When Na2CoGa2O6 (space group #12) is calculated with r2SCAN+U, the Curie Weiss temperature is -12 K.
When BaV2(P2O7)2 (space group #2) is calculated with r2SCAN+U, the Curie Weiss temperature is 3.3 K.
We ran r2SCAN+U on NaFe3V3O12 (space group #1) and found that its Curie Weiss temperature is -5.9 K.
When Na2IrH2F8 (space group C2/m) is calculated with r2SCAN, the Curie Weiss temperature is 0.037 K.
When BaV8O16 (space group #2) is calculated with r2SCAN+U, the Curie Weiss temperature is 159 K.
When KWF6 (space group #2) is calculated with r2SCAN+U, the Curie Weiss temperature is -0.52 K.
We ran r2SCAN+U on BiMn2PaO8 (space group #119) and found that its Curie Weiss temperature is -10 K.
When K2Cd2IrO6 (space group C2/m) is calculated with r2SCAN, the Curie Weiss temperature is -415 K.